Simulation summary

## an isolated pair of neutral H and Ni atoms, lowest electronic state found, head-on collision, by centre-of-mass energy
scalar-relativistic CCSD(T) results
remark: not checked against measurements
minimum internuclear distance at a collision energy of 1 eV: 0.977 Å
minimum internuclear distance at a collision energy of 3 eV: 0.909 Å
minimum internuclear distance at a collision energy of 10 eV: 0.770 Å
minimum internuclear distance at a collision energy of 30 eV: 0.600 Å
minimum internuclear distance at a collision energy of 100 eV: 0.4191 Å
minimum internuclear distance at a collision energy of 300 eV: 0.2812 Å

## gas-phase reaction GeH3Me → GeH3 + Me
PBE0-D3(BJ) results
bond dissociation enthalpy, ΔH_298: 319.9 kJ/mol
entropy change of the reaction at 298 K and 1 bar: 155 J/(mol K)

## free-standing (-111) slab of monoclinic (P21/c) ZrO2 with 5 cation layers, 3 HCl adsorbed on each surface per 44 Å² cell
r²SCAN+rVV10 results
remark: not checked against measurements
average Bader charge per cation in cation layer 1 from each surface, both sides averaged: 2.65 e
average Bader charge per cation in cation layer 2 from each surface, both sides averaged: 2.67 e
average Bader charge per cation in cation layer 3 from each surface, both sides averaged: 2.68 e

## the aqueous cleavage of the Si-O bond of Si(OH)F2-OSi(OH)3 (a cluster model of SiO2) by water, 3 further explicit waters, in pure water, associative path
ωB97M-V/C-PCM//B3LYP-D4 results
remark: this method missed its lab check
Gibbs energy ΔG at 25 °C of the third intermediate (an adduct) referenced to infinitely separated reactants: 31.4 kJ/mol
free energy of the Si–O bond-breaking transition state TS4 relative to the isolated reactants at 25 °C: 34.7 kJ/mol
Gibbs energy ΔG of the post-reactive complex relative to the reactants at infinite separation (25 °C): 14.3 kJ/mol

## wurtzite AlN with B on 4.17% of the cation sites, (0001) film at +3% biaxial strain, one quasi-random Al46B2N48 cell, single domain
r²SCAN+rVV10 results
clamped-ion term e33^(0): -0.28 C/m²
internal-strain part of the piezoelectric stress constant e33: 2.41 C/m²
unrelaxed-ion elastic constant C33: 427 GPa

## amorphous InGaZnO4 (a-InGaZnO4), In atom (neighbours O at 2.12, 2.14, 2.20 and 2.25 Å; H at 1.87 Å; nearest metal Zn at 2.98 Å; 1.87 Å from the defect) at an O vacancy holding one H (charge +1; as H on metal; the missing O was bonded to 2 In and 2 Zn; nearest metals In at 2.0 Å, Zn at 2.2 Å, Zn at 2.2 Å, In at 2.6 Å and Zn at 3.2 Å)
LAK ΔSCF on r²SCAN geometries results
remark: not checked against measurements; a learned potential made the glass; without the cell's charged background, about 0.2 eV higher per unit of positive charge
EB(In 3d) − ⟨EB(In 3d, defect-free film)⟩: 0.64 eV

## diamond cubic elemental silicon (No. 227), Cl–S defect pair (Cl_{i}–S_{Si}), charge 0, spin 1/2, about Cs symmetry, nucleus: Si with 3 Si at 2.30 to 2.31 Å, with the most spin
r²SCAN on HSE06 geometries results
remark: the isotropic part lacks core polarization
isotropic hyperfine constant a(²⁹Si): -127 MHz
axial spin-dipolar term b of the ²⁹Si A-tensor (A∥ = a_iso + 2b): -51.3 MHz

## amorphous TiO2 with 4.1 OH per nm², reaction O-H* + MoO2Cl2 → O-MoO2Cl* + HCl at a full inhibitor layer of butylphosphonic acid (bound by BuPO3H2 + OH* → PC4H10O3* + H2O; 3.4 per nm²), 1.46 nm² cell, gas at 10 Pa
transition-state theory on optB88-vdW//r²SCAN+rVV10 results
remark: not checked against measurements; a higher saddle may lie on the way; an unconfirmed saddle; one patch of a glass that a learned potential made; with estimated vibrations
log10 of the rate constant from the adsorbed state in s⁻¹ at 400 °C: -8.9

## the gas-phase dissociative electron attachment e⁻ + Ru(PhEt) → Ru⁻ + PhEt, PhEt: ethylbenzene
PBE0-D3(BJ)//ωB97X-D3(BJ) results
remark: not checked against measurements; an atom's spin-orbit lowering may be too small
thermodynamic energy threshold E_thr at 0 K: 1.02 eV

## clean Rh(111), C atom (in C5H5Ru; bonded to H, 2 C and Ru; one of 5 alike) of the adsorbed product of the step RuCp2 → Ru(C5H5)* + C5H5*, areal coverage of 1.01 per square nanometer
r²SCAN on r²SCAN+rVV10 geometries results
remark: the product may have lower forms
ground-state Bader charge of C: -0.12 e
Bader charge on C in the core-hole state, including the charge of the hole: -1.24 e
adsorbate Bader electron gain in the core-hole state (overstates charge transfer): 0.87

## self-trapped holes (a peroxide at charge +2) in amorphous Ga-Zn oxide (Ga:Zn = 1:5), on atoms within a few Å of an O site at the top of the valence band, originally bonded to Zn at 1.89 Å, Zn at 1.90 Å, Zn at 1.92 Å
r2SCAN results
remark: a learned potential made the glass; not checked against measurements, and a related check on crystals missed; a single hole may be bound too weakly; one site in one model; the holes would rather be in the valence band
effective correlation energy U: 0.41 eV

## baddeleyite-type hafnium dioxide, Rh substituting for Hf
DD-RSH-CAM results
shortest Rh–O separation, defect charge +3: 1.84 Å
rhodium displacement from the lattice site in the +3 charge state: 0.42 Å
shortest Rh–O separation, defect charge +1: 1.91 Å
rhodium displacement from the lattice site in the +1 charge state: 0.26 Å
shortest Rh–O separation, defect charge 0: 1.91 Å
rhodium displacement from the lattice site in the 0 charge state: 0.22 Å